At the MS-PBEl level, Pb substituting for Sc in SrSc2O4 [Cmcm] (1 in 12) (remark: doubtful: it includes the strain energy of another functional's geometry) shows a substitution energy E_sub of 7.59 eV.

According to WC, a substitutional lutetium impurity at the titanium site in MgAgAs-type GePtTi (1 in every 8 substituted) (remark: doubtful) has a net spin magnetic moment per cell of 0.287 μ_B and a maximum atom-resolved spin moment of 0.036 μ_B.

According to HSE03, the (11-20) surface of BaSrTe2 [R-3m] (9.6 Å film) has a VBM depth below vacuum of 4.49 eV.

According to EV93, Pd substituting for Pt (6-fold site) in La3Pt4Ga4 [C2/m] (1 in 12) has a DOS near EF (about ±0.4 eV) of 0.500 states/eV per atom.